Q: What does PBEsol give for a single Mo adatom on the Ru(0001) surface whose outermost layer is one-quarter Zn (remark: the added element's arrangement is assumed)?
A: The nearest-neighbor Ru distance at the saddle point of the minimum-barrier hop is 2.15 Å, the Δz from the clean surface's topmost atom, at the saddle point of the hop with the lowest activation energy is 1.42 Å, the Bader partial charge at the lowest-barrier hop's transition state is 0.44 e and the abs(μ_spin) on the adatom (Hirshfeld, easiest-hop saddle) is 0.00 Bohr magnetons.